Simulation summary

With HSE06 hybrid DFT, we obtain for a Nb_Zr-Fᵢ pair in m-ZrO₂ (charge -1, spin 1/2, about C1 symmetry, nucleus: Nb with 7 O at 1.97 to 2.39 Å, part of the defect and with the most spin) (remark: transition-metal guests' couplings missed their lab check; much of the isotropic part may be the PAW potential's error; the PAW potential put a test molecule's isotropic part far off; the orbital term is left out, and may be large) a ⁹³Nb principal hyperfine coupling constant of smallest magnitude of -84.2 MHz, a ⁹³Nb principal hyperfine coupling constant of intermediate magnitude of -114 MHz, a ⁹³Nb HFC principal value (largest in magnitude) of -396 MHz and a core spin-polarization correction to the Fermi-contact hyperfine parameter a_iso of ⁹³Nb of -48.2 MHz. With HSE06 hybrid DFT, we obtain for a Nb_Hf-V_O pair in baddeleyite-type HfO₂ (charge -3, spin 1, on the O site with 3 Hf at a mean 2.08 Å, about C1 symmetry, nucleus: Nb with 4 O at 2.10 to 2.24 Å and 1 Hf at 2.78 Å, part of the defect and with the most spin) (remark: transition-metal guests' couplings missed their lab check; the ground state is unsure; much of the isotropic part may be the PAW potential's error; the PAW potential put a test molecule's isotropic part far off; the orbital term is left out, and may be large) a ⁹³Nb principal hyperfine coupling constant of smallest magnitude of -5.08 MHz, a ⁹³Nb principal hyperfine coupling constant of intermediate magnitude of -47.5 MHz, a ⁹³Nb HFC principal value (largest in magnitude) of -87.7 MHz and a core spin-polarization correction to the Fermi-contact hyperfine parameter a_iso of ⁹³Nb of -35.8 MHz.